Computed values

Ir4LaB4 (P42/n), (100) surface plane, terminated by Ir over IrB and, on the other side, terminated by La over Ir by r²SCAN => surface energy averaged over both terminations 1.87 J m-2, azimuthally averaged mean surface stress (tensile > 0) -0.6 N/m
LaSrI4 (C2/c), (11-1) surface plane, terminated by I over I and La by r²SCAN+rVV10 => surface energy per unit area 0.4 J m-2